nitrogen vacancy (V_N) in the vicinity of the Si2N2O/Si(001) interface (1.4 Å into the amorphous Si2N2O from interface 1, total charge +1, reaction: among the atoms of the N vacancy + H2, a step that breaks N-Si, Si-Si and H-H and forms Si-H and Si-H) was studied in HSE (remark: one path at one site in one model; a more direct path may be much lower; not checked against measurements), where its forward energy barrier equals 1.04 eV and its reverse barrier equals 1.18 eV.

An O atom (bonded to 1 In and 2 Ga at 1.80 to 2.17 Å) in reduced-density amorphous InGaZnO4 (ρ = 5.53 g cm⁻³) (pristine, quenched model 3) was studied in HSE06 on r2SCAN geometries (remark: such values missed their lab check; a learned potential made the glass), where its ¹⁷O quadrupole coupling constant (C_Q) equals 4.62 MHz.

Within PBE0-D3(BJ)//ωB97X-D3(BJ), the reaction GeHI2(g) + e⁻ → GeI2⁻(g) + H(g) (remark: not checked against measurements) is found to have a thermochemical threshold at 0 K of -0.42 eV.

Within RPBE//r2SCAN+rVV10, the reaction C4H12NSi* + H2 → C4H13NSi + H* at a full inhibitor layer of bis(dimethylamino)dimethylsilane (bound by SiMe2(NMe2)2 → SiC4H12N* + C2H6N*; 1.3 per nm²) on clean (110) facet of W (cell footprint 1.48 nm²) (remark: r2SCAN+rVV10 missed its lab check on layers' densities and losses; the products lie above the transition state; the saddle covers only an earlier part of the step; the saddle may be that of another motion) is found to have a reaction barrier from the adsorbed state of 0.43 eV and an E_TS relative to the separated reactants of 0.45 eV.